First-principles data

Within DFT-PBEsol, orthorhombic Sc2AsSe (Pmmn, #59) is found to have a crystallographic density D_x of 5.101 g cm⁻³, a mean nearest-neighbour distance of 2.664 Å, an a of 3.830 Å, a b of 5.395 Å, a unit-cell parameter c of 7.682 Å and a ⟨d_NN⟩ (Sc site, 6-fold coordination) of 2.708 Å.
rhombohedral B4Al3Sb4As3 (R3m, #160) was studied in DFT (r2SCAN), where its crystallographic density D_x equals 4.869 g cm⁻³, its mean nearest-neighbour distance equals 2.300 Å, its a equals 3.837 Å, its unit-cell parameter c equals 67.09 Å and its ⟨d_NN⟩ (B site, 4-fold coordination) equals 2.302 Å.
monoclinic In5N3As2 (C2, #5) was studied in DFT (r2SCAN), where its crystallographic density D_x equals 6.418 g cm⁻³, its mean nearest-neighbour distance equals 2.272 Å, its a equals 11.95 Å, its b equals 5.445 Å, its unit-cell parameter c equals 8.488 Å and its β (conventional cell) equals 134.1 °.
Within DFT (r2SCAN), cubic Ba2ZrGeO6 (Fm-3m, #225) is found to have a crystallographic density D_x of 6.700 g cm⁻³, a mean nearest-neighbour distance of 2.140 Å, an a of 8.092 Å and a ⟨d_NN⟩ (Ge site, 6-fold coordination) of 1.938 Å.